Calculated properties

- GaN (gallium nitride), Fe_Ga–Ca_Ga pair, charge +1, spin 5/2, about Cs symmetry, nucleus: Ga with 4 N at 1.94 to 1.97 Å, 3.17 Å from the atom with the most spin, mean of 2 alike: PBEsol on HSE06 geometries (remark: the ground state is unsure; not a gapped ground state in this method; the isotropic part lacks core polarization) A_iso(⁶⁹Ga) 9.24 MHz, ⁶⁹Ga anisotropic hyperfine parameter b (A∥ = a + 2b) 1.11 MHz
- zinc-blende GaAs in F-43m, Si on As's site next to Zn on Ga's site, charge -1, spin 1/2, about C3v symmetry, nucleus: Ga with 4 As at 2.45 to 2.46 Å, 6.18 Å from the atom with the most spin, mean of 3 alike: HSE (remark: the isotropic part lacks core polarization) A_iso(⁶⁹Ga) 27.9 MHz, ⁶⁹Ga anisotropic hyperfine parameter b (A∥ = a + 2b) 5.18 MHz